According to LDA, a Hf dopant on a Ta site (Hf_Ta) (site 1 of 2) in 6R-TaS2 [R3m] (substitution level 1/8) (remark: doubtful: it includes the strain energy of another functional's geometry) has a substitution energy of -1.18 eV.